DFT results

At the TPSS level, TlBiW2O6 in Pmm2, orthorhombic shows a calculated energy gap of 0.00 eV. According to LAK, Sn3GeO8 in Pmmm, orthorhombic has a calculated energy gap of 1.86 eV.